Calculated properties

1. ZrSnSe2Te2 in P-3m1: r2SCAN+D3(BJ) volume per atom 29.2 Å³/atom
2. LaFeSi3 in I4mm, -3% uniaxial strain along [110]: PBEsol+DMFT largest long-lived d-shell local moment in the paramagnetic state 0.160 μ_B, largest equal-time local magnetic moment of any d shell 1.646 μ_B, mass enhancement factor 1.196
3. VInSbF6 in P3, uud spin arrangement: LDA highest spin magnetic moment among all atomic sites 2.280 μ_B, ΔE vs. the state converged from a ferromagnetic initial guess 0.029 meV per V atom
4. dicalcium stannate in I4/mmm: WC calculated minimum direct band gap 3.180 eV [expt.: Ca2SnO4 (Pbam): band gap 5.05 eV]
5. Mg3In2Si3 in Immm: r2SCAN calculated density 4.061 g cm⁻³, average distance from each atom to its closest neighbor 2.790 Å, a-axis lattice constant 3.645 Å, b lattice parameter 4.342 Å, lattice constant c 19.99 Å, average distance from the Si site to its 12 nearest neighbors 2.957 Å
6. Sb2Te2Se in Immm: MVS optical reflectivity at a wavelength of 589 nm 56.05 %, imaginary part of the refractive index at 589 nm 3.321, optical constant n at 193 nm 0.985, imaginary part of the refractive index at 193 nm 1.395
7. L12 TiCo3 in Pm-3m, +3% biaxial strain in the (110) plane: LDA+SOC magnetization M 0.52 μB per atom
8. Mn2Au4Pd3 in C2/m: r2SCAN (remark: not the ground state) calculated density 13.98 g cm⁻³, average distance from each atom to its closest neighbor 2.792 Å, a-axis lattice constant 9.002 Å, b lattice parameter 4.014 Å, lattice constant c 8.451 Å, conventional unit cell angle β 108.8 °
9. MnFe14Co in Cmmm, +1% uniaxial strain along [100]: PBEsol longest Mn bond length in the first coordination shell 2.417 Å, mean ε_trans -0.340 %
10. C6H11F6N2P in P21/c: HSE06+D3(BJ) calculated minimum direct band gap 6.215 eV
11. Ni2ZnSi2 in C2/m: HSE06 lowest zone-center optical phonon frequency (negative if imaginary) 78.50 cm-1
12. Fe10CoPd in C2/m, -2% uniaxial strain along [010]: EAM (force field) volume per atom 11.8 Å³/atom
13. rock-salt SnTe in Fm-3m, -1.6% uniaxial strain along [001]: r2SCAN calculated density 6.410 g cm⁻³, average distance from each atom to its closest neighbor 3.137 Å, shortest Te nearest-neighbour distance 3.137 Å, longest Te bond length in the first coordination shell 3.189 Å, mean ε_trans 0.041 % [expt.: unstrained SnTe (Fm-3m): density 6.445 g/cm³ (single crystal, 300 K)]
14. layered perovskite Sr2MoO4 in I4/mmm, -1% uniaxial strain along [001]: r2SCAN mean ε_trans 0.226 %
15. FeMn3Ni3 in R3m, +0.8% [0001] uniaxial strain: MEAM (force field) energy difference ΔE with respect to the unstrained lattice 0.449 meV/atom, uniaxial stress (tension positive) 1.549 GPa
16. MgMnCoPt in P-43m: BEEF-vdW magnetization M 1.07 μB per atom